{"formula": "Cu with native oxide, represented by Cu2O(100) bearing 5.6 bridging OH/nm², compared to a-SiO2 bearing 4.1 OH/nm²", "case": "initial uptake of dicarbonyl(cyclopentadienyl)(ethyl)ruthenium with no inhibitor, gas-phase precursor at a pressure of 10 Pa", "xc": "transition-state theory on rev-vdW-DF2//r2SCAN+rVV10 (no better than guessing on published processes)", "remark": "this method missed its lab check on sticking probabilities; first steps on ideal surfaces, not a film's selectivity; one patch of a glass that a learned potential made; the slab has a lower form; this approach missed its lab check on selectivity; uptake on SiO2 is rough; uptake on oxidised Cu may be too high", "log10(rate on oxidised Cu / rate on SiO2) at 150 °C": -6.9, "log10(rate on oxidised Cu / rate on SiO2) at 250 °C": -6.3}